Computed values

[r2SCAN+rVV10] F2 H8 N2 O6 P2 (No. 15): elastic stiffness constant C11 = 47.4 GPa, elastic stiffness constant C12 = 15.6 GPa, elastic stiffness constant C13 = 14.8 GPa, elastic stiffness constant C22 = 66.5 GPa, elastic stiffness constant C23 = 35.2 GPa, elastic stiffness constant C33 = 51.4 GPa
[r2SCAN meta-GGA] Rh1 Zn2 Zr1 (No. 59): elastic stiffness constant C11 = 240 GPa, elastic stiffness constant C12 = 109 GPa, elastic stiffness constant C13 = 100 GPa, elastic stiffness constant C22 = 196 GPa, elastic stiffness constant C23 = 116 GPa, elastic stiffness constant C33 = 185 GPa
[r2SCAN meta-GGA] As1 Pd8 Sb2 (No. 12): absorption cross section per unit volume of a small sphere in water from 400 to 700 nm = 20 μm²/μm³, absorption cross section per unit volume of a small sphere in water from 700 to 1350 nm = 5.3 μm²/μm³
[HSE06 hybrid DFT] Cl6 Pd1 Zn2 (No. 15): calculated smallest direct band-gap energy E_g,dir = 3.21 eV, calculated energy gap including spin-orbit interaction = 3.13 eV
[r2SCAN meta-GGA] Ag1 La3 Y4 (No. 123): CIELAB lightness L* = 80, CIELAB red-green coordinate a* = 2, b* = 0.00, CIELAB chroma C* = 2
[r2SCAN meta-GGA] YThOsGa (Amm2): Y 4d contribution to N(E_F) in states per eV per Y atom = 0.85, Th 6d contribution to N(E_F) in states per eV per Th atom = 0.48, Th 5f contribution to N(E_F) in states per eV per Th atom = 0.25, Os 5d contribution to N(E_F) in states per eV per Os atom = 0.46, Ga 4s contribution to N(E_F) in states per eV per Ga atom = 0.014, Ga 4p contribution to N(E_F) in states per eV per Ga atom = 0.51
[r2SCAN meta-GGA] ZrTi4Ni (P4/mmm): Zr 4d contribution to N(E_F) in states per eV per Zr atom = 1.19, Ti 3d contribution to N(E_F) in states per eV per Ti atom = 0.82, Ni 3d contribution to N(E_F) in states per eV per Ni atom = 0.47
[r2SCAN meta-GGA] Hf2 Sc4 Zr1 (No. 71): magnetic polarization J = 0.072 T, spin polarization at the Fermi level = -8 %
[r2SCAN meta-GGA] In1 Pa1 Tc1 (No. 12): absorption cross section per unit volume of a small sphere in water from 400 to 700 nm = 12 μm²/μm³, absorption cross section per unit volume of a small sphere in water from 700 to 1350 nm = 4.2 μm²/μm³
[r2SCAN meta-GGA] Al2 Ca1 Ga1 Zn1 (No. 107): size of the Zn NMR quadrupolar coupling C_Q = 7.42 MHz, highest zero-field quadrupole resonance frequency of the Zn nuclei = 2.23 MHz, V_zz(Ga) = -3.17 ×10²¹ V/m², Ga quadrupolar asymmetry parameter η_Q = 0.00, size of the Ga NMR quadrupolar coupling C_Q = 13.1 MHz, highest zero-field quadrupole resonance frequency of the Ga nuclei = 6.55 MHz
[r2SCAN meta-GGA] Fe1 Ir4 La2 P3 (No. 115): La 5d contribution to N(E_F) in states per eV per La atom = 0.35, La 4f contribution to N(E_F) in states per eV per La atom = 0.075, Fe 3d contribution to N(E_F) in states per eV per Fe atom = 0.44, Ir 5d contribution to N(E_F) in states per eV per Ir atom = 0.24, P 3p contribution to N(E_F) in states per eV per P atom = 0.15
[r2SCAN+rVV10] C21H17NO (No. 4): C 2p electron count per atom (filled states) = 2.8, occupied C 2p band center relative to the valence band maximum = -4.64 eV, H 1s electron count per atom (filled states) = 0.7, occupied H 1s band center relative to the valence band maximum = -5.52 eV, O 2p electron count per atom (filled states) = 4.7, occupied O 2p band center relative to the valence band maximum = -2.75 eV
[r2SCAN meta-GGA] CuPO4 (C2/c): V_zz(Cu) = -16.1 ×10²¹ V/m², Cu quadrupolar asymmetry parameter η_Q = 0.09, size of the Cu NMR quadrupolar coupling C_Q = 85.9 MHz, highest zero-field quadrupole resonance frequency of the Cu nuclei = 43.0 MHz, V_zz(P) = 0.63 ×10²¹ V/m², P quadrupolar asymmetry parameter η_Q = 0.95
[r2SCAN meta-GGA] MnPd3Zn2 (Cmmm): plasma frequency ω_p = 3.84 eV, rms Fermi velocity ⟨v_F²⟩^(1/2) = 6.34 ×10⁵ m/s, ρ_0λ product = 22.4 ×10⁻¹⁶ Ω m², lowest plasma frequency ω_p = 3.01 eV, maximum plasma frequency = 4.71 eV, ρλ product along the best axis = 15.6 ×10⁻¹⁶ Ω m²
[r2SCAN meta-GGA] Ni5 Se8 Zn1 (No. 216): G-modulus = 29.9 GPa, tensile modulus = 80.1 GPa, Poisson's ratio = 0.34, volumetric mass density = 6.34 g/cm3, incompressibility K = 82.3 GPa, universal anisotropy = 0.21
[HSE06 hybrid DFT] MnCr3(PO4)4 (Pm): calculated bandgap energy = 2.89 eV
[r2SCAN meta-GGA] Ge1 Rh2 (No. 62): g(E_F) = 0.79 per eV per atom
[r2SCAN meta-GGA] Na2ZnPtO4 (P2/m): formation energy = -1.39 eV atom⁻¹
[r2SCAN meta-GGA] Ca2Cu (C2/m): B_0 = 25 GPa
[r2SCAN meta-GGA] Sc1 Si2 Y2 (No. 127): nearest-neighbour Si–Si distance = 2.47 Å, Sc–Si nearest-neighbor distance = 2.89 Å, Y–Si nearest-neighbor distance = 2.98 Å
[r2SCAN+rVV10] Eu3 H4 O5 (No. 164): Eu 5d electron count per atom (filled states) = 0.9, barycentre of the filled part of the Eu 5d band referenced to the Fermi energy = -5.64 eV, Eu 4f electron count per atom (filled states) = 6.9, barycentre of the filled part of the Eu 4f band referenced to the Fermi energy = -0.32 eV, O 2p electron count per atom (filled states) = 4.9, barycentre of the filled part of the O 2p band referenced to the Fermi energy = -6.16 eV
[r2SCAN+rVV10] Ba1 In1 K1 Sb2 (No. 12): volume per atom = 40.0 Å³/atom
[r2SCAN meta-GGA] Co5Sn7 (I4mm): mean Co Bader volume = 13.6 Å^3, mean Sn Bader volume = 20.6 Å^3
[r2SCAN meta-GGA] Au1 La2 Ru1 (No. 123): imaginary part of the dielectric constant due to interband transitions at 3 eV = 15, imaginary part of the dielectric constant due to interband transitions at 5 eV = 7.3